First-principles data

| formula | space group | method | result |
|---|---|---|---|
| ScPd2Zn2 | C2/m, #12 | r2SCAN | shortest Pd–Zn distance 2.59 Å; shortest Sc–Pd distance 2.73 Å |
| Rh2CuSb | Fm-3m | r2SCAN | reflectance trough wavelength 440 nm; R_min at the reflectivity dip 37 % |
| Na2ThBr6 | Pnnm, #58 | r²SCAN+rVV10 | formation energy per atom -1.88 eV per atom |
| C16H12Cl2N4Zn | P-1, #2 | HSE06 | calculated Eg^dir 3.11 eV; bandgap calculated with spin–orbit coupling (SOC) 3.08 eV |
| CaRh2In | P4/mmm, #123 | r2SCAN | unscreened Drude plasma energy 4.81 eV; lowest principal unscreened plasma frequency 4.58 eV; lowest plasmon frequency 11.94 eV; LSPR quality factor −ε′/ε″ (λ = 633 nm) 0.39; solar absorptance of an opaque sample 43 %; daylight transmittance of a 10 nm film 32 % |
| HfCo4Pd | F-43m, #216 | r²SCAN + spin-orbit coupling | orbital contribution to the Hf magnetic moment with spins oriented along the a axis -0.024 μ_B; orbital contribution to the Co magnetic moment with spins oriented along the a axis 0.091 μ_B; orbital contribution to the Pd magnetic moment with spins oriented along the a axis 0.013 μ_B |
| Y6AlSe3S2 | C2/m, #12 | r2SCAN | average Bader volume per Y atom 16.3 Å^3; average Bader volume per Al atom 33.8 Å^3; average Bader volume per Se atom 31.8 Å^3; average Bader volume per S atom 28.1 Å^3 |
| CrNiRh2 | I4/mmm | r2SCAN | shortest Cr–Rh distance 2.61 Å; shortest Ni–Rh distance 2.61 Å |
| Ag2AuGeSe4 | I-4 | r²SCAN+rVV10 | real permittivity ε′ at 633 nm 4.0; imaginary part of the relative permittivity at 633 nm 5.2 |
| BaLa5Cr5TiO18 | P3, #143 | r²SCAN+U | electron DOS effective mass 7.2 m₀; CB effective density of states at 300 K 4.9e+20 cm^-3; CB1–CB2 separation within the CBM spin channel 0.00 eV; E_CBM(opposite spin) − E_CBM 0.13 eV; hole effective mass 10 m₀; hole density-of-states effective mass 8.5 m₀ |
| NaCu2RuCl8 | P-1, #2 | HSE06 | calculated Eg^dir 0.79 eV |
| B2 NiGa | Pm-3m | r2SCAN | shortest Ni–Ga distance 2.49 Å |
| GaZrTe | P4/nmm, #129 | r2SCAN | shear modulus of elasticity 57.7 GPa; elastic modulus (E) 142 GPa; Poisson ratio 0.23; mass per unit volume 7.26 g/cm3; modulus of hydrostatic compression 86.0 GPa; universal anisotropy 0.63 |
| Rb5SiAs3 | Pnma, #62 | r²SCAN+rVV10 | C11 37.0 GPa; C12 12.5 GPa; C13 8.8 GPa; C22 35.5 GPa; C23 15.1 GPa; C33 29.4 GPa |
| SrAgGa3 | I4mm, #107 | r2SCAN | average Bader volume per Sr atom 19.4 Å^3; average Bader volume per Ag atom 24.4 Å^3; average Bader volume per Ga atom 21.0 Å^3 |
| Na2CuMgF6 | P21/c, #14 | r²SCAN+U | shortest Cu–F distance 1.90 Å; shortest Mg–F distance 1.96 Å; shortest Na–F distance 2.28 Å |